Computed values

With DFT (r2SCAN), we obtain for a Si dangling bond bonded to two O atoms and one Si atom near the interface between SiO2 and Si(111) (1.4 Å into the amorphous SiO2 from interface 1, total charge 0, reaction: Si• + HCl → Si-Cl + H) (remark: one path at one site in one model; the released atom ends up bonded, not free; the start was held apart, and is no minimum; more than one step, with one saddle converged; the path dips below its start; not checked against measurements) a forward barrier of 0.16 eV.
With r2SCAN+rVV10, we obtain for an O-vacancy defect near the GeO2/Ge(001) interface, structure 2 (1.5 Å into the Ge from interface 1, total charge 0, reaction: Ge-Ge + H2O → Ge-OH + H-Ge) (remark: one path at one site in one model; not checked against measurements) a forward barrier of 2.12 eV.